Calculated properties

compound & symmetry & system & functional & remark & result & measured \\
\hline
Hf8Ni4As3P & Cm & - & DFT (LDA) & doubtful: it includes the strain energy of another functional's geometry & ΔH$_f$ -0.90 eV per atom & - \\
NaGaO2 & R-3m & - & MS2 & - & conduction-band effective mass 0.26 m0 & - \\
ZrNbSe2Te2 & P-3m1 & on the lattice of ZrTiSe2Te2 & DFT-HSE06 & - & calculated energy band gap 0.00 eV & - \\
Ta2TiSi3C6 & P3m1 & +1% biaxial strain in the (11-20) plane & PET-OMat-S (machine-learned potential) & - & volume 12.4 Å³ per atom & - \\
Pb$_2$CoPO$_6$ & Fm$\bar{3}$m & - & vdW-DF2 & - & volume 12.2 Å³ per atom & - \\
Be$_2$Zn$_2$STe$_3$ & R3m & - & PET-MAD-S 1.6 (machine-learned potential) & - & volume 23.3 Å³ per atom & - \\
Sc$_4$C$_3$ (scandium carbide) & I$\bar{4}$3d & - & DFT-r2SCAN & - & volume 13.4 Å³ per atom & - \\
Ca2MoO4 & I4/mmm & - & PET-MAD-S 1.6 (machine-learned potential) & - & G$_H$ 60.53 GPa; polycrystalline Young's modulus (Hill) 160.4 GPa; elastic modulus C$_{11}$ 302.1 GPa; elastic modulus C$_{12}$ 69.13 GPa; elastic modulus C$_{13}$ 103.0 GPa; elastic modulus C$_{33}$ 226.5 GPa & - \\
Au3Cu & I4/mmm & - & DFT-HSE06 & - & bulk modulus B$_0$ 142 GPa & - \\
Kr (krypton) & Fm$\bar{3}$m & - & PBE0-1/3 & - & calculated direct gap E$_g$,dir 10.11 eV & Kr (solid, Fm-3m): band gap 11.61 eV \\
BaCaSc4O8 & F-43m & - & DFT-HSE06 & - & volume 14.2 Å³ per atom & - \\
C2H4O2SSe & Pc & -1% uniaxial strain along [010] & r2SCAN+D3(BJ) & doubtful & reciprocal of the direction-averaged inverse hole effective mass 1.595 m0 & - \\
SrCaNb2O6 & P4/mmm & - & DFT-PBEsol & - & density of states N(E) averaged over approximately E$_F$ ± 0.2 eV 0.246 states/eV per atom & - \\
D03 Mn$_3$Ga & Fm$\bar{3}$m & pressurized to 4 GPa & DFT-r2SCAN & - & mass density 7.674 g/cm3; avg. NN distance r$_{NN}$ 2.545 Å; smallest separation between any gallium atom and another atom 2.545 Å & Mn3Ga (tetragonal, I4/mmm) at ambient pressure: density 7184 kg/m³ (300 K, from X-ray cell) \\
intermetallic V$_5$W$_4$ & P$\bar{3}$m1 & - & PET-OMat-S (machine-learned potential) & - & G$_H$ 53.33 GPa; polycrystalline Young's modulus (Hill) 148.3 GPa; elastic modulus C$_{11}$ 292.8 GPa; elastic modulus C$_{12}$ 184.3 GPa; elastic modulus C$_{13}$ 198.4 GPa; elastic modulus C$_{33}$ 287.1 GPa & - \\
Si$_3$H$_{10}$Cl$_2$N$_2$O$_4$ & P$\bar{1}$ & - & HSE06+D3(BJ) & doubtful: the cell isn't fully relaxed & volume 12.0 Å³ per atom & - \\